γ-TaNO, (100) slab, slab thickness = 12.4 Å by RPBE => electron affinity 4.66 eV
ZnBa₂TeO₆ in Fm3̄m by PBEsol => longitudinal speed of sound in a polycrystal 5.537 km/s, transverse speed of sound in a polycrystal 2.976 km/s, elastic Debye temperature 416.9 K
InAlSeTe in P3m1, sheet, 2 layers by PBE0@PBE (remark: doubtful) => electron affinity 3.56 eV
Rh₂ThSi₂ in I4/mmm, (100) slab, slab thickness = 6.1 Å by PBEsol => surface energy 2.13 J/m2
potassium yttrium tetrafluoride in R3̄m by SevenNet-l3i5 (machine-learned potential) => bulk modulus 49 GPa
ReIrLi₂O₆ in R3, Ta at the Re position (TaRe), 1 in every 4 substituted by RPBE (remark: doubtful: it includes the strain energy of another functional's geometry) => substitution energy -3.16 eV
W₃Ta₂ in Fmmm, (010) slab, slab thickness = 9.1 Å by EAM (force field) => surface energy 2.30 J/m2
alpha-germanium monoselenide, ultrathin sheet, 3-layer by rev-vdW-DF2 => cleavage energy 0.50 J/m2
NiAgCu2 in P3m1 by PET-OMat-S (machine-learned potential) => volume 13.1 Å³/atom
YSi2TaO8 in I-4m2, neutral O vacancy (site 1 of 2), 36-atom cell by PBE => calculated widest gap near the Fermi level 1.778 eV, calculated gap between filled and empty levels 1.778 eV
B1 yttrium antimonide, Sr at the Y position (SrY), 1 in every 16 substituted by PBE => substitution energy 0.74 eV
SnInCuGeO₆ in R3 by MACE-MPA-0 (machine-learned potential) => elastic Debye temperature 391.8 K
RuAsN in Pmn2₁, (100) slab, slab thickness = 7.1 Å by r2SCAN => calculated band gap 0.00 eV
WNbTe₄ in P6̄m2, Ta at the Nb position (TaNb), doped with 25% tantalum by rev-vdW-DF2 (remark: doubtful: the cells may differ in a second way, such as a distortion that only some of them made, so their differences needn't come from the stated change) => density of states within about 0.4 eV of the Fermi level 0.453 states/eV per atom
rutile titania, (110) slab, slab thickness = 6.4 Å by LDA => electron affinity 5.39 eV; vs expt.: TiO2 (rutile, P42/mnm): electron affinity = 4 eV
Ni2CuSn in Cmcm by revPBE => density of states within about 0.2 eV of the Fermi level 0.556 states/eV per atom
YAuO2 in P63/mmc, neutral O vacancy, under -1.5% of biaxial strain in the (0001) plane, 32-atom cell by HSE06@PBE => calculated widest gap near the Fermi level 3.338 eV, calculated gap between filled and empty levels 3.338 eV
In3Ga2As5 in Imm2, (100) surface, 4.2 Å film by r2SCAN => mean distance to the nearest neighbour 2.478 Å, distance between the film's outermost nuclei 2.924 Å, shortest distance between two atoms 2.394 Å
ordered In₀.₅Al₀.₅Sb₀.₅As₀.₅ in P3m1 by PBEsol (remark: doubtful: it includes the strain energy of another functional's geometry) => energy of formation -0.16 eV/atom
α-MoCl3 in C2/m, Se substituting for Cl (site 1 of 2), 1 in 24 by LDA => net spin moment of the cell 1 μB, largest spin moment on one atom 1.203 μB
ordered Ge₀.₅Si₀.₅O₂ in Cmmm, (010) slab, slab thickness = 6.1 Å by r2SCAN => electron affinity 5.11 eV
ordered W₀.₆Mo₀.₄ in Fmmm, (010) slab, slab thickness = 6.7 Å by optB88-vdW (remark: doubtful: it includes the strain energy of another functional's geometry) => surface energy 3.33 J/m2
In2AlP2As in P3m1, (11-20) surface, 6.2 Å film by HSEsol => calculated smallest direct gap 1.339 eV
Al6PAs5 in P3m1, neutral Al vacancy (site 6 of 6), 48-atom cell by PBE (remark: doubtful) => net spin moment of the cell 1.004 μB